DFT results

At the LDA level, Sn2S3Se (Imm2) (remark: doubtful: it includes the strain energy of another functional's geometry) shows a formation energy per atom of -0.47 eV atom⁻¹.

At the PET-OMat-S (machine-learned potential) level, CoP2O6 (P-31m) (remark: not the ground state) shows a second-order elastic constant C$_{44}$ of 62.72 GPa, a Poisson's ratio ν$_H$ in the Hill approximation of 0.254, a longitudinal sound velocity v$_l$ (polycrystalline) of 8.408 km s⁻¹, a speed of sound (shear waves, polycrystal) of 4.829 km s⁻¹ and a Debye temperature from elastic constants of 768.5 K.

According to optB88-vdW, trigonal Ca$_2$RuZn$_6$ (P-3m1) has a V/N of 18.1 Å3/atom.

According to r2SCAN, tetragonal VPd (P4/mmm) has a V/N of 13.9 Å3/atom.

At the GW (G0W0 from r2SCAN) level, cubic TiRuAl$_2$ (F-43m) shows a theoretical VBM–CBM gap of 0.59 eV.

According to PET-OMAD-S (machine-learned potential), tetragonal ZnY$_2$ScN (P4/mmm) has a B$_0$ of 91 GPa.

According to r2SCAN, trigonal ordered Mg$_{0.5}$Zn$_{0.5}$S$_{0.25}$Se$_{0.75}$ (P3m1) (under uniaxial strain of -2% in the [11-20] direction) has a minimum optical phonon frequency ω$_{min}$ at the Γ point (imaginary modes negative) of 39.08 cm⁻¹, a one-third of the trace of the high-frequency dielectric tensor of 5.067 and a direction-averaged n(0) of 2.251.

At the PBEsol level, monoclinic ordered Rb$_{0.5}$K$_{0.5}$TlAu$_2$Te$_2$ (C2/m) shows a formation energy per atom of -0.38 eV atom⁻¹.